Calculated properties

Crystal, Symmetry, System, Theory, Result
Pt2Pd9Ag, P4/mmm, -, r2SCAN, a-axis lattice constant 3.920 angstrom; c 11.81 angstrom
VKCl6, F-43m, "Mo_V, site fraction 1/4", r2SCAN, a-axis lattice constant 9.713 angstrom; average distance from the dopant site to its 6 nearest neighbors 2.322 angstrom; change in average atomic volume 0.526 %
rhombohedral KNbO3, R3m, "Sc substituting for Nb, 1 in 7", PBEsol, a-axis lattice constant 5.679 angstrom; c 6.962 angstrom; average distance from the dopant site to its 6 nearest neighbors 2.090 angstrom; change in average atomic volume 1.039 %
ZrCdRbF7, Cmcm, "Hg_Cd, site fraction 1/4", r2SCAN, a-axis lattice constant 6.841 angstrom; unit-cell parameter b 11.11 angstrom; c 8.577 angstrom; average distance from the dopant site to its 7 nearest neighbors 2.320 angstrom; change in average atomic volume 1.060 %